DFT results

Sr2HfTiO6 (Amm2), +3.6% shear strain between [001] and [100] | DFT (PBE) | energy relative to the unstrained structure: 4.241 meV per atom | shearing stress: 2.814 GPa
AlB$_{2}$ (P6/mmm), -3% biaxial strain in the (0001) plane | MACE-MPA-0 (machine-learned potential) | energy relative to the unstrained structure: 27.14 meV per atom | average in-plane stress (tensile positive): -18.57 GPa
Ga$_{3}$AlAs$_{4}$ (P3m1), +1.5% uniaxial strain along [0001] | MACE-MPA-0+D3(BJ) (machine-learned potential) | energy relative to the unstrained structure: 2.235 meV per atom | uniaxial stress (+ tensile, − compressive): 2.060 GPa
normal spinel NiAl$_{2}$O$_{4}$, -1.5% uniaxial strain along [110] | rigid-ion Morse (force field) | energy relative to the unstrained structure: 1.573 meV per atom | uniaxial stress (+ tensile, − compressive): -3.607 GPa
Pb$_{7}$SeTe$_{6}$ (C2/m), +1.6% biaxial strain in the (001) plane | GFN1-xTB (tight binding) | energy relative to the unstrained structure: 5.331 meV per atom | average in-plane stress (tensile positive): 1.800 GPa
Ba$_{2}$LaTaO$_{6}$ (R$\bar{3}$), +4.5% biaxial strain in the (0001) plane | r2SCAN meta-GGA | energy relative to the unstrained structure: 45.26 meV per atom | average in-plane stress (tensile positive): 9.550 GPa
CuBiSeCl2 (Cmcm), +0.8% biaxial strain in the (001) plane | r2SCAN+D3(BJ) | energy relative to the unstrained structure: 0.340 meV per atom | average in-plane stress (tensile positive): 0.447 GPa
NbWV$_{2}$O$_{8}$ (P2/m), +1.5% uniaxial strain along [100] | MACE-MPA-0 (machine-learned potential) | energy relative to the unstrained structure: 0.878 meV per atom | uniaxial stress (+ tensile, − compressive): 1.624 GPa
ScAl$_{7}$N$_{8}$ (Cm), +4.5% shear strain between [100] and [001] | PET-OMat-S (machine-learned potential) | energy relative to the unstrained structure: 7.102 meV per atom | shearing stress: 4.584 GPa
Pd3Bi2Se2 (C2/m), +3% biaxial strain in the (010) plane | MACE-MPA-0 (machine-learned potential) | energy relative to the unstrained structure: 9.067 meV per atom | average in-plane stress (tensile positive): 1.923 GPa
BaSrHfTiO6 (F-43m), -1.5% biaxial strain in the (001) plane | DFT (PBEsol) | energy relative to the unstrained structure: 7.748 meV per atom | average in-plane stress (tensile positive): -6.264 GPa
NbV$_{4}$Si$_{3}$ (I4/mcm), +1.2% biaxial strain in the (001) plane | r2SCAN meta-GGA (remark: doubtful) | energy relative to the unstrained structure: 5.458 meV per atom
mohite (Cu$_{2}$SnS$_{3}$), -3% biaxial strain in the (001) plane, other dimensions held | PW91 | energy relative to the unstrained structure: 19.94 meV per atom | average in-plane stress (tensile positive): -5.444 GPa
ScInN$_{2}$ (P4/mmm), -1% uniaxial strain along [110] | PET-MAD-S 1.6 (machine-learned potential) | energy relative to the unstrained structure: 1.076 meV per atom | uniaxial stress (+ tensile, − compressive): -2.880 GPa
Se (P3$_{1}$21), -2.4% biaxial strain in the (0001) plane | r2SCAN+D3(BJ) (remark: doubtful: it relaxed to a cell whose proportions differ from the given one's by over 8%) | energy relative to the unstrained structure: 2.566 meV per atom | average in-plane stress (tensile positive): -0.542 GPa
InGaN2 (P-4m2), -0.5% biaxial strain in the (001) plane | GFN1-xTB (tight binding) | energy relative to the unstrained structure: 0.255 meV per atom | average in-plane stress (tensile positive): -0.566 GPa
cubic CeO$_{2}$, +0.5% biaxial strain in the (001) plane | PET-OMat-S+D3(BJ) (machine-learned potential) | energy relative to the unstrained structure: 0.771 meV per atom | average in-plane stress (tensile positive): 1.865 GPa
InGa$_{3}$Se$_{3}$S (P3m1), -1.6% biaxial strain in the (0001) plane | PBE+D3(BJ) | energy relative to the unstrained structure: 4.410 meV per atom | average in-plane stress (tensile positive): -1.755 GPa
In$_{2}$AsP (P3m1), +2% biaxial strain in the (0001) plane | r2SCAN meta-GGA | energy relative to the unstrained structure: 8.733 meV per atom | average in-plane stress (tensile positive): 2.530 GPa
beta-Si$_{3}$N$_{4}$ (P6$_{3}$/m), +2% biaxial strain in the (0001) plane, other dimensions held | PET-OMat-S+D3(BJ) (machine-learned potential) | energy relative to the unstrained structure: 14.90 meV per atom | average in-plane stress (tensile positive): 10.97 GPa
SnSiGe (Cm), +0.8% biaxial strain in the (100) plane | r2SCAN meta-GGA | energy relative to the unstrained structure: 1.504 meV per atom | average in-plane stress (tensile positive): 1.170 GPa
Co$_{5}$Pd (Amm2), +3% biaxial strain in the (001) plane, other dimensions held | DFT (PBEsol) (remark: doubtful) | energy relative to the unstrained structure: 30.28 meV per atom
hexagonal MnNiGe, -1% biaxial strain in the (0001) plane | SevenNet-l3i5 (machine-learned potential) | energy relative to the unstrained structure: 2.899 meV per atom | average in-plane stress (tensile positive): -3.799 GPa
Hf$_{2}$SSe$_{3}$ (P$\bar{3}$m1), -2% biaxial strain in the (0001) plane | PBE+D3(BJ) | energy relative to the unstrained structure: 9.184 meV per atom | average in-plane stress (tensile positive): -2.991 GPa
Ru$_{2}$GeSi (P2$_{1}$), -0.75% uniaxial strain along [010] | DFT (PBE) | energy relative to the unstrained structure: 0.393 meV per atom | uniaxial stress (+ tensile, − compressive): -1.223 GPa
CsCl-type CsAu, -2% uniaxial strain along [110] | PET-OMAD-S (machine-learned potential) | energy relative to the unstrained structure: 1.034 meV per atom | uniaxial stress (+ tensile, − compressive): -0.453 GPa
Al$_{2}$TaNbO$_{8}$ (Cm), +3.6% biaxial strain in the (001) plane | PET-MAD-S 1.6 (machine-learned potential) | energy relative to the unstrained structure: 33.84 meV per atom | average in-plane stress (tensile positive): 11.98 GPa
theta-CuGa2 (P4/mmm), +3% biaxial strain in the (001) plane | PET-OMat-S (machine-learned potential) | energy relative to the unstrained structure: 8.770 meV per atom | average in-plane stress (tensile positive): 2.696 GPa
W$_{3}$MoS$_{4}$Se$_{4}$ (Cm), -0.8% biaxial strain in the (100) plane | SevenNet-l3i5+D3(BJ) (machine-learned potential) | energy relative to the unstrained structure: 1.723 meV per atom | average in-plane stress (tensile positive): -1.868 GPa
Sr2ZrTiO6 (I4/m), +1.5% biaxial strain in the (110) plane | PET-OMat-S (machine-learned potential) | energy relative to the unstrained structure: 6.057 meV per atom | average in-plane stress (tensile positive): 4.779 GPa
delafossite ScCuO$_{2}$ (R$\bar{3}$m), -1.2% uniaxial strain along [0001] | DFT (PBE) | energy relative to the unstrained structure: 1.831 meV per atom
TiW (Cmmm), +3.6% uniaxial strain along [001], other dimensions held | EAM (force field) | energy relative to the unstrained structure: 19.86 meV per atom | uniaxial stress (+ tensile, − compressive): 10.11 GPa